ScCoNiGa (space group F-43m), neutral scandium antisite on the gallium site, calculated in a cell of 32 atoms / HISS / density of electronic states g(E) within roughly 0.4 eV on either side of the Fermi level: 0.242 states/eV per atom / spin polarization near the Fermi level: 50.93 % / total spin moment per cell: 8.051 μB / maximum spin magnetic moment on a single atom: 1.617 μB
Pd$_{3}$AuSn$_{2}$Sb$_{6}$ (space group R-3) / MN15-L / density of electronic states g(E) within roughly 0.4 eV on either side of the Fermi level: 0.430 states/eV per atom
Pt$_{4}$Sn (space group C2/c), neutral platinum vacancy (11-fold site), calculated in a cell of 30 atoms / HSE06 / density of electronic states g(E) within roughly 0.4 eV on either side of the Fermi level: 0.441 states/eV per atom
Ag$_{2}$In (space group Pnma) / r²SCAN+D4 / density of electronic states g(E) within roughly 0.4 eV on either side of the Fermi level: 0.269 states/eV per atom
PtGaGe (space group F-43m) / PBEsol / density of electronic states g(E) within roughly 0.4 eV on either side of the Fermi level: 0.302 states/eV per atom
Ge10SiC (space group Cm), neutral Ge vacancy (site 2 of 10), 36-atom cell / HSE06 (remark: doubtful: the average over energy may be far from the value at the Fermi level itself, and can even change the other way) / density of electronic states g(E) within roughly 0.4 eV on either side of the Fermi level: 0.113 states/eV per atom
Zr$_{2}$Ni$_{2}$P$_{3}$ (space group P-1), iron at the nickel position (site 1 of 2), 1 out of 8 / r2SCAN / density of electronic states g(E) within roughly 0.4 eV on either side of the Fermi level: 0.466 states/eV per atom
Ca$_{4}$InSb (space group P4/mmm) / r²SCAN+D3(BJ)-ATM / density of electronic states g(E) within roughly 0.4 eV on either side of the Fermi level: 0.338 states/eV per atom